Calculated properties

| Crystal | System | Method | Remark | ²⁷Al isotropic hyperfine coupling constant [MHz] | Axial part b of the aluminum-27 hyperfine interaction (A∥ = A_iso + 2b) [MHz] |
|---|---|---|---|---|---|
| aluminium nitride | Si incorporated on the Al sublattice (Si_Al), charge 0, spin 1/2, about Cs symmetry, nucleus: Al with 4 N at 1.87 to 1.90 Å, 3.13 Å from the atom with the most spin, mean of 2 alike | DD-PBE0 on HSE06 geometries | this charge is never the stable one; the isotropic part lacks core polarization | 26.4 | 1.54 |
| α-aluminum(III) oxide | vacancy-F pair (V_O–F_O), charge 0, spin 1/2, about C1 symmetry, nucleus: Al with 4 O at 1.84 to 1.97 Å and 1 F at 2.07 Å, 2.62 Å from the atom with the most spin | r2SCAN on HSE06 geometries | the isotropic part lacks core polarization | 697 | 25.3 |